DFT results

formula & space group & system & method & remark & result \\
\hline
isolated Rh atom on defective free-standing ML 1H-MoTe₂ (one V_Te, upper Te sublayer) & - & relaxed adsorption configuration, approached from below & r2SCAN+rVV10 & - & Q_B(Rh) -0.26 e; atomic moment of rhodium by Hirshfeld analysis 0.48 μB; total magnetic moment 1 μB; nearest-neighbor Rh–Te distance 2.48 Å; nearest-neighbor Rh–Mo distance 2.88 Å \\
initially bare Ag(100), after adsorbing 12.0 Br per nm² & - & removal of one surface atom as Ag(g), 1.33 nm² cell & r2SCAN+rVV10 & not checked against measurements; a rebuilt layer, which a real surface needn't reach; an upper bound & energy cost of removal at the easiest site found, with any ligands abstracted from the surface 3.04 eV \\
amorphous In-Ga-Zn-O (In:Ga:Zn = 4:2:3) & - & In atom (neighbours O at 2.12, 2.19, 2.21, 2.24 and 2.30 Å; H at 1.83 Å; nearest metal Ga at 3.14 Å; 1.83 Å from the defect) at interstitial H (charge -1; as H on metal; nearest metals In at 1.8 Å, In at 2.1 Å, Zn at 2.5 Å, Ga at 2.5 Å and Zn at 3.2 Å) & HSE06 ΔSCF on r2SCAN geometries & not checked against measurements; a learned potential made the glass; usually not the lowest form at this charge; without the cell's charged background, about 0.2 eV higher per unit of positive charge & ΔBE(In 3d) relative to the In mean in the defect-free film -0.29 eV \\
Fe–Ga pair (neutral atoms, isolated) & - & lowest electronic state found, unrestricted calculation & scalar-relativistic r2SCAN & - & ⟨S**2⟩ at r = 0.6 Å 0.76; ⟨S**2⟩ at r = 0.7 Å 0.76; ⟨S**2⟩ at r = 0.8 Å 0.77; ⟨S**2⟩ at r = 0.9 Å 0.81; ⟨S**2⟩ at r = 1 Å 0.77; ⟨S**2⟩ at r = 1.1 Å 0.76 \\
bare (0001) face of ruthenium & - & tetrakis(dimethylamido)hafnium adsorbed on a full inhibitor layer of pyridine (bound by pyridine → pyridine*; 2.5 per nm²), less one molecule per cell,, slab cell with a surface area of 1.57 nm² & r2SCAN+rVV10 & not checked against measurements & ΔE_ads for the molecularly adsorbed state (negative = stable) -1.29 eV \\
La–Hf pair (neutral atoms, isolated) & - & lowest electronic state found, interaction energy divided by the bare nuclear Coulomb repulsion & scalar-relativistic r2SCAN & not checked against measurements; r2SCAN's free La atom has a configuration that isn't the lowest in CCSD(T); lacks spin-orbit coupling, which matters here & V(r)/[Z₁Z₂e²/(4πε₀r)] at a separation of 1.1 Å 0.00355; V(r)/[Z₁Z₂e²/(4πε₀r)] at a separation of 1.2 Å 0.00250; V(r)/[Z₁Z₂e²/(4πε₀r)] at a separation of 1.3 Å 0.00177; V(r)/[Z₁Z₂e²/(4πε₀r)] at a separation of 1.4 Å 0.00123; V(r)/[Z₁Z₂e²/(4πε₀r)] at a separation of 1.5 Å 0.000853; V(r)/[Z₁Z₂e²/(4πε₀r)] at a separation of 1.6 Å 0.000574 \\
Pca2₁ Hf₀.₅Zr₀.₅O₂ with an uncompensated oxygen-vacancy concentration of 3.12% of the O sublattice & - & mechanically free, single SQS configuration Hf₁₆Zr₁₆O₆₂, uniform polarization flip, spacer layers turn polar and polar layers turn into spacers & HSE06 on r2SCAN+rVV10 geometries & not checked against measurements & polarization switching barrier 60.4 meV per formula unit \\
RhLaAs & I4₁md & r2SCAN-optimized geometry & r2SCAN + SOC + Boltzmann transport with a constant mean free path & the same calculation in r2SCAN missed its lab check; a component's sign depends on the scattering that is assumed & ordinary R_H (B ∥ a, B → 0, 295 K) 4.41 ×10⁻¹⁰ m³/C; normal Hall coefficient at 295 K in a weak magnetic field parallel to c (negative for n-type conduction) 0.305 ×10⁻¹⁰ m³/C; ordinary ⟨R_H⟩ (295 K, B → 0, orientation average) 3.04 ×10⁻¹⁰ m³/C \\
the gas-phase ion-pair formation e⁻ + Si(nPr)Cl → Si(nPr)⁺ + Cl⁻ + e⁻ & - & - & r2SCAN-D4//ωB97X-D3(BJ) & not checked against measurements & thermodynamic energy threshold E_thr at 0 K 7.63 eV \\
O-transfer step from adsorbed COOH to the Mo(111) surface, COOH* → COH* + O* & - & - & optB88-vdW//rev-vdW-DF2 & not checked against measurements & reaction energy with each species adsorbed separately -0.64 eV \\
gas-phase dissociation Ti(NH2)(NMe2)⁺ → Ti(NH2) + NMe2⁺ & - & - & ωB97M-V//ωB97X-D3(BJ) & not checked against measurements; unsure, as CCSD(T) disagrees; a ground state's spin is unsure; the ion is taken intact, though it has a lower isomer & 0 K dissociation energy 6.30 eV \\
CH₃C(CH₂)(CH₃)NH₂_ads on nickel (111) & - & - & RPBE//rev-vdW-DF2 & the same calculation in rev-vdW-DF2 missed its lab check & ΔE_f (vs. CH₄(g), NH₃(g), H₂(g)) 4.08 eV \\